Calculated properties

TiAlN2 (space group I4_1/amd, No. 141), C_i, most stable site: C substituting for N with the N atom pushed out, C with 1 N neighbours, N atoms relaxed off their lattice sites by DFT (r2SCAN) => closest C-N contact 1.36 angstrom, C–vacancy distance (vacancy on the nearest ideal N site) 0.62 angstrom
gallium monoarsenide, Ti_i, charge +1, spin 3/2, about Td symmetry, nucleus: Ga with 4 As at 2.45 to 2.46 Å, 6.21 Å from the atom with the most spin, mean of 12 alike by hybrid DFT (HSE06) (remark: the isotropic part lacks core polarization) => smallest-magnitude principal value of the ⁶⁹Ga hyperfine tensor 2.32 MHz, intermediate-magnitude principal value of the ⁶⁹Ga hyperfine tensor 2.43 MHz, principal value of A(⁶⁹Ga) with the greatest magnitude 2.70 MHz
amorphous Ga-Zn mixed oxide with a molar Ga-to-Zn ratio of 5:1, O atom (bonded to 3 Ga; 2.77 Å from the defect) at an O vacancy holding one H (charge +1; as H on metal; the missing O was bonded to 3 Ga; nearest metals Ga at 1.6 Å, Ga at 1.9 Å, Ga at 2.3 Å, Ga at 3.2 Å and Ga at 3.6 Å) by HSE06 on r2SCAN geometries (remark: such values missed their lab check; a learned potential made the glass; includes a lasting rearrangement of the glass) => ¹⁷O quadrupole coupling constant (C_Q) 7.06 MHz
reaction Rh(C2H4)2(acac)* → Rh(C2H4)(acac)* + C2H4* on Rh(111) precovered with 6.4 CH3 per nm², 1.57 nm² cell, acac: acetylacetonate by harmonic transition-state theory on RPBE//rev-vdW-DF2 (remark: a lower path may have been missed; DFT didn't follow the whole path; may be too fast, as any rise to the separated fragments isn't counted) => log10 of the probability of reaction per impinging gas molecule at 300 °C, provided the layer does not block it -39.3
Ge(110), with one H on each top Ge atom, after replacing 2.2 H per nm² by Br, removal of one surface atom as GeBr2(g), 1.36 nm² cell by r2SCAN+rVV10 (remark: not checked against measurements; an upper bound) => lowest removal energy found among the sites, with any ligands supplied by the surface 4.21 eV
SnS-type Pb2SSe monolayer, PbS side up and PbSe side down, with no polar displacement, on its own relaxed lattice by DFT (LDA) (remark: not checked against measurements; it has no polar well) => total energy with respect to the polar structure 0.00 meV per 4-atom cell
product complex for the gas-phase ligand-exchange reaction GaF3 + SiH2I2 → GaF2I + SiH2FI, multiplicity = 1 by ωB97X-D3(BJ) => Si–F distance (bond formed in the reaction) 1.61 angstrom, MBO of the Si–F bond that forms in the reaction 1.06
SiHCl2OH···H2O precursor complex on the gas-phase protolysis pathway to SiCl2(OH)2 + H2, multiplicity = 1 by PBE0-D3(BJ)//ωB97X-D3(BJ) (remark: not checked against measurements) => ΔH_298 with respect to the isolated reactants -29.8 kJ mol⁻¹
amorphous Ga2O3 (a-Ga2O3), O atom (bonded to 3 Ga; 2.59 Å from the defect) (the higher in shift of 2 such) at an O vacancy holding one H (charge -1; as H on metal; the missing O was bonded to 3 Ga; nearest metals Ga at 1.9 Å, Ga at 2.0 Å, Ga at 2.2 Å, Ga at 3.0 Å and Ga at 3.2 Å) by DFT (r2SCAN) (remark: not checked against measurements; a learned potential made the glass; metals trap two of the electrons; without the cell's charged background, about 0.2 eV higher per unit of positive charge; with the core hole its sign may differ) => initial-state contribution to the O 1s binding energy shift from the average over O atoms in the defect-free film 0.55 eV, initial-state O 1s core-level binding energy shift relative to the same atom in the defect-free structure 0.52 eV
gaseous SiH3(SMe), name: (methanethiolato)silane by G0W0@ωB97X-D3(BJ)//ωB97X-D3(BJ) => binding energy of occupied level 7, counted from the highest, with levels of like energy grouped 17.8 eV
lanthanum interstitial in amorphous NbN, relaxed from the largest voids, site-averaged by DFT (r2SCAN) (remark: a learned potential made the glass) => atoms-in-molecules (AIM) charge on La in its relaxed site 1.61 e, Bader volume of La at its equilibrium site 18.0 Å^3, local moment on the La atom at its resting site 0 μ_B, relaxed NN distance around La 2.34 angstrom
reaction Sc(acac)3* → Sc(acac)2* + acac* on Al/Sc-terminated Al3Sc(111) precovered with 10.3 Sc per nm², 2.03 nm² cell, acac: acetylacetonate by rev-vdW-DF2 (remark: this method missed its lab check on clean surfaces' barriers; the saddle has no imaginary mode on a rigid slab; it binds differently on the clean surface) => change in apparent activation energy relative to the clean surface, both measured from the gas phase -8.81 eV
non-crystalline In–Ga–Zn oxide with [In]:[Ga]:[Zn] = 5:1:6, In atom (bonded to 5 O; 2.83 Å from the defect) at an O vacancy (charge +2; the missing O was bonded to 3 In and 1 Ga; nearest metals In at 2.4 Å, In at 2.5 Å, Ga at 2.6 Å, In at 2.8 Å and Zn at 3.4 Å) by LAK on r2SCAN geometries (remark: such values missed their lab check, which had only other elements; a learned potential made the glass) => indium-115 quadrupolar coupling C_Q 252 MHz
amorphous Ga-Zn mixed oxide with a molar Ga-to-Zn ratio of 2:1, O atom (bonded to 3 Ga; 2.78 Å from the defect) at interstitial H (charge -1; as H on metal; nearest metals Ga at 1.6 Å, Ga at 2.7 Å, Zn at 2.8 Å, Zn at 3.0 Å and Ga at 3.0 Å) by HSE06 on r2SCAN geometries (remark: such values missed their lab check; a learned potential made the glass; usually not the lowest form at this charge; includes a lasting rearrangement of the glass) => ¹⁷O quadrupole coupling constant (C_Q) 4.32 MHz
amorphous In-Zn oxide (In:Zn = 1:3), O atom (bonded to 1 In and 3 Zn at 1.95 to 2.08 Å) (the higher in coupling of 2 such), defect-free, quenched sample 5 by DFT (r2SCAN) (remark: such values missed their lab check; a learned potential made the glass) => ¹⁷O quadrupole coupling constant (C_Q) 2.13 MHz, asymmetry parameter η of the electric field gradient tensor 0.60
gold dialuminide (space group Fm-3m, No. 225), S_i, most stable site, S replaces Au and kicks it off its lattice site, S bonded to 4 Al, displaced Au off-lattice, S from H2S releasing H2 by r2SCAN+rVV10 on rescaled r2SCAN geometries (remark: not checked against measurements; the lowest interstitial has a host atom off its site, which may take a high barrier to reach; in the undisturbed crystal it would dissolve less, bind to vacancies more strongly and perhaps move faster) => energy of solution ΔE_sol (ZPE not included) 1.70 eV, dissolution energy with r2SCAN zero-point correction 1.61 eV